Calculations on a N-for-C substitution in V4C2PS [P-6m2, hexagonal] (1 in every 8 substituted) with optB88-vdW yield an average DOS within approximately ±0.4 eV of the Fermi level of 0.665 states/eV per atom.

Calculations on a Mn-for-Nb substitution in Zr2Nb3Fe [R-3m, rhombohedral] (1 in every 12 substituted) with HSE (remark: doubtful: it relaxed to a cell whose proportions differ from the given one's by over 8%) yield an average DOS within approximately ±0.4 eV of the Fermi level of 0.763 states/eV per atom, a spin polarisation in the vicinity of the Fermi level of 11.92 %, a total magnetic moment per cell of 4.442 μ_B and a largest single-site spin moment (m_max) of 3.740 μ_B.

With r²SCAN, we obtain for a Co-for-Ni substitution (14-fold site) in dinickel germanide [P6_3/mmc, hexagonal] (1 in every 24 substituted) an average DOS within approximately ±0.4 eV of the Fermi level of 0.567 states/eV per atom.

With HSE, we obtain for a nanosheet of NbGeTe4 an average DOS within approximately ±0.4 eV of the Fermi level of 0.308 states/eV per atom.

Calculations on neutral antisite Ag on the La sublattice in LaAg5 [F-43m, cubic] (24-atom supercell) with BEEF-vdW yield an average DOS within approximately ±0.4 eV of the Fermi level of 0.462 states/eV per atom.

Calculations on Mg5Y [R32, rhombohedral] with MGGAC yield an average DOS within approximately ±0.4 eV of the Fermi level of 0.475 states/eV per atom.

With GGA-PBEsol, we obtain for a Sb-for-Sn substitution in La9AlSn2 [P4/mmm, tetragonal] (1 in every 4 substituted) an average DOS within approximately ±0.4 eV of the Fermi level of 1.174 states/eV per atom.

Calculations on an Ag-for-Fe substitution (site 2 of 6) in MnFe9CoPt [P4mm, tetragonal] (1 in every 18 substituted) with LDA yield an average DOS within approximately ±0.4 eV of the Fermi level of 1.182 states/eV per atom, a spin polarisation in the vicinity of the Fermi level of -11.34 % and a largest single-site spin moment (m_max) of 2.645 μ_B.

Calculations on a Li-for-Ge substitution (site 2 of 2) in ScGe2BiSe5 [P3m1, trigonal] (1 in every 8 substituted) with vdW-DF3-opt2 yield an average DOS within approximately ±0.4 eV of the Fermi level of 0.168 states/eV per atom.

With GGA-PBEsol, we obtain for a K-for-Cs substitution in tetragonal caesium superoxide [I4/mmm, tetragonal] (1 in every 8 substituted) an average DOS within approximately ±0.4 eV of the Fermi level of 1.405 states/eV per atom.

With AM05, we obtain for Sc6Sn2S [P-3m1, trigonal] an average DOS within approximately ±0.4 eV of the Fermi level of 1.097 states/eV per atom.

With r²SCAN, we obtain for an As-for-Se substitution (site 1 of 5) in Hf4TaSe10 [P-3m1, trigonal] (1 in every 40 substituted) an average DOS within approximately ±0.4 eV of the Fermi level of 0.215 states/eV per atom.

With r²SCAN+D3(BJ), we obtain for Hf2ZrNbS8 [P3m1, trigonal] an average DOS within approximately ±0.4 eV of the Fermi level of 0.216 states/eV per atom.

With HSE, we obtain for a neutral missing In atom (next to 10 In and 2 Mg) in MgIn7 [Fm-3m, cubic] (32-atom supercell) (remark: doubtful) an average DOS within approximately ±0.4 eV of the Fermi level of 0.448 states/eV per atom.

With r²SCAN, we obtain for Zr substituting for W in WMoGe2Si2 [Amm2] (1 in 6) an average DOS within approximately ±0.4 eV of the Fermi level of 0.225 states/eV per atom.

With N12, we obtain for a neutral missing O atom in RaPtBiO6 [P312, trigonal] (27-atom supercell) an average DOS within approximately ±0.4 eV of the Fermi level of 0.553 states/eV per atom.

With GGA-PBEsol, we obtain for a neutral K vacancy (site 1 of 2) in K3HfTa2O9 [P-3m1] (45-atom cell) an average DOS within approximately ±0.4 eV of the Fermi level of 0.453 states/eV per atom.

Calculations on a P-for-As substitution (site 2 of 3) in La2MnCo3As4 [P-4m2, tetragonal] (1 in every 16 substituted) with r²SCAN (remark: not the ground state; doubtful: the cells may differ in a second way, such as a distortion that only some of them made, so their differences needn't come from the stated change) yield an average DOS within approximately ±0.4 eV of the Fermi level of 0.461 states/eV per atom, a spin polarisation in the vicinity of the Fermi level of -20.79 % and a largest single-site spin moment (m_max) of 3.998 μ_B.

Calculations on neutral N at an interstitial site in SrCoSi [P4/nmm, tetragonal] (24-atom supercell) with r²SCAN yield an average DOS within approximately ±0.4 eV of the Fermi level of 0.511 states/eV per atom.

With LDA, we obtain for Zr3Nb2Sn3 [P63/mcm] an average DOS within approximately ±0.4 eV of the Fermi level of 0.731 states/eV per atom.

With r²SCAN, we obtain for NbMoC2 [P-62m, hexagonal] an average DOS within approximately ±0.4 eV of the Fermi level of 0.552 states/eV per atom, a modulus of rigidity (Hill average) of 157.6 GPa, a Young's modulus (Voigt–Reuss–Hill average) of 405.6 GPa, a mixing energy relative to MoC and NbC in the P-6m2 structure of 13.33 meV per atom, a Poisson's ratio (Voigt–Reuss–Hill average) of 0.287 and a polycrystalline longitudinal sound velocity of 8.077 km/s.

Calculations on an Ir-for-Ru substitution (site 1 of 2) in Ru2CoNiAl4 [P4/mmm, tetragonal] (1 in every 8 substituted) with MS-PBEl yield an average DOS within approximately ±0.4 eV of the Fermi level of 0.233 states/eV per atom.

Calculations on a Ta-for-Hf substitution in HfPtGa [P-62c, hexagonal] (1 in every 12 substituted) with HSE yield an average DOS within approximately ±0.4 eV of the Fermi level of 0.205 states/eV per atom.

With GGA-PBEsol, we obtain for a Sb-for-P substitution (site 3 of 5) in Nb8As3P5 [Pmm2, orthorhombic] (dopant: Sb, 20%) an average DOS within approximately ±0.4 eV of the Fermi level of 0.331 states/eV per atom.

Calculations on a La-for-Ba substitution in Ba6IrPt2 [R-3, rhombohedral] (1 in every 24 substituted) with vdW-DF-C09 yield an average DOS within approximately ±0.4 eV of the Fermi level of 0.621 states/eV per atom.

With r²SCAN, we obtain for a neutral missing Ti atom in Ti2NbSn [Fm-3m, cubic] (32-atom supercell) an average DOS within approximately ±0.4 eV of the Fermi level of 0.777 states/eV per atom.

Calculations on MoSi7C8 [P3m1, trigonal] with r²SCAN+rVV10 yield an average DOS within approximately ±0.4 eV of the Fermi level of 0.113 states/eV per atom.

Calculations on a neutral Zn-on-Cr antisite in ZnB2CrO6 [R-3] (40-atom cell) with GGA-PBEsol yield an average DOS within approximately ±0.4 eV of the Fermi level of 0.274 states/eV per atom, a spin polarisation in the vicinity of the Fermi level of 91.83 %, a total magnetic moment per cell of 4 μ_B and a largest single-site spin moment (m_max) of 1.426 μ_B.

Calculations on enargite-type Cu3SbS4 with vdW-DF2 yield an average DOS within approximately ±0.4 eV of the Fermi level of 0.279 states/eV per atom.

Calculations on pentaniobium trisilicide [Fmmm, orthorhombic] with rVV10 yield an average DOS within approximately ±0.4 eV of the Fermi level of 0.422 states/eV per atom.

Calculations on an O-for-C substitution in YRhBC [P4/nmm, tetragonal] (1 in every 8 substituted) with TM yield an average DOS within approximately ±0.4 eV of the Fermi level of 0.356 states/eV per atom.

With GGA-PBEsol, we obtain for a neutral missing Ni atom (site 2 of 3) in Ni6Sb [P4/mmm, tetragonal] (28-atom supercell) an average DOS within approximately ±0.4 eV of the Fermi level of 1.326 states/eV per atom, a spin polarisation in the vicinity of the Fermi level of -31.64 %, a total magnetic moment per cell of 7.362 μ_B and a largest single-site spin moment (m_max) of 0.639 μ_B.